DFT results

| formula | symmetry | case | measured | functional | result |
|---|---|---|---|---|---|
| tetragonal Bi3O2S3 | I4/mmm, tetragonal | - | - | G0W0@r2SCAN | bandgap calculated with G0W0 0.96 eV |
| tetragonal Al2SiS | I-42d, tetragonal | - | - | r2SCAN+rVV10 | modulus of elasticity in shear 38 GPa; E-modulus 97 GPa |
| hexagonal Sc3Al | P6_3/mmc, hexagonal | - | - | PBEsol | average volume per atom 21.0 Å³/atom |
| rhombohedral Fe2Rh2Ga | R-3m, rhombohedral | - | - | r2SCAN | net spin moment 1.48 μB per atom |
| CuCd2GaS4 | Cm | - | - | the study of doping limits (r2SCAN, against HSE06's band edges) | n-type Fermi-level pinning position below the conduction band edge 0.14 eV; p-type doping limit above the VBM 0.39 eV; max(n-type doping limit below CBM, p-type doping limit above VBM) 0.39 eV |
| tetragonal TaTe4 | P4/mcc, tetragonal | cobalt interstitial (Co_i) | - | r2SCAN+rVV10 | interstitial cobalt binding energy -0.81 eV; relaxation volume of one Co interstitial 23.8 Å^3; change in total magnetic moment of the cell on adding one Co atom 1.19 μB |
| orthorhombic BaAlF5 | P2_12_12_1, orthorhombic | - | density 4.53 g/cm³ (α, orthorhombic, powder) | r2SCAN | calculated density 4.59 g/cm3; energy above the lowest-energy combination of other phases -6 meV/atom; energy of cohesion 5.50 eV per atom |
| Cu7Si | P-6m2 | (20-21) surface | - | r2SCAN | surface formation energy 1.57 J/m^2 |